Simulation summary

Task: estimate the HSE06 result for a silicon–boron defect pair (Si_Al–B_Al) in AlN (charge 0, spin 1/2, about C1 symmetry, nucleus: Al with 4 N at 1.88 to 1.94 Å and 1 B at 2.46 Å, 2.46 Å from the atom with the most spin) (remark: the isotropic part lacks core polarization).
Answer: ²⁷Al isotropic hyperfine coupling constant -10.8 MHz and axial part b of the aluminum-27 hyperfine interaction (A∥ = A_iso + 2b) 6.35 MHz